Calculated properties

Compound; Symmetry; Method; Energy of formation [eV per atom]
Tl₂PrYSe₄; P2/m; r2SCAN+rVV10; -1.6
Ca7Au3; Pbca; r2SCAN meta-GGA; -0.6
FeVF₆; R3̄; r2SCAN+U; -2.9
Sr₈SbP₄; C2/m; r2SCAN+rVV10; -1.1
ThSbSe; P4/nmm; r2SCAN+rVV10; -1.5
BaLaZn₂; P4/mmm; r2SCAN meta-GGA; -0.2
HgTeF₆; P3̄1c; r2SCAN meta-GGA; -1.9
RhZr₃S₆; R3̄; r2SCAN meta-GGA; -1.6